DFT results

At the r2SCAN+rVV10 level, C [P63/mmc] (graphitic structure, in tension along [0001], other stresses relaxed) shows a relative change in volume ΔV/V_0 under 1% tensile strain of 1.0 %, a relative change in volume ΔV/V_0 under 2.5% tensile strain of 2.5 %, a relative change in volume ΔV/V_0 under 5% tensile strain of 5.0 %, a relative change in volume ΔV/V_0 under 7.5% tensile strain of 7.5 %, a relative change in volume ΔV/V_0 under 10% tensile strain of 10.1 % and a relative change in volume ΔV/V_0 under 12.5% tensile strain of 12.6 %.